DFT results

TaRh2Ir in P4/mmm; PBEsol; electron-phonon resistivity at 300 K along the direction of highest conductivity 7.71 uOhm cm; electrical resistivity anisotropy ratio (max/min) 1.08; electron-phonon resistivity at 77 K in the Ziman approximation 1.04 uOhm cm; temperature coefficient of resistivity (TCR) due to electron-phonon scattering at 300 K 0.37 % per K; Drude relaxation time at 300 K 19.9 fs; ħω_p (PBEsol) 5.51 eV